Computed values

Q: What does PBE give for the (100) surface of HfCoNiSi2 (I-4m2) (7.4 Å film) (remark: doubtful: it includes the strain energy of another functional's geometry)?
A: The E_surf is 2.5 J m⁻².

Q: What does BLYP give for the (1 0 0) surface plane of NiZnAl2 (P21/m) (12.4 Å film) (remark: doubtful: it includes the strain energy of another functional's geometry)?
A: The E_surf is 0.8 J m⁻².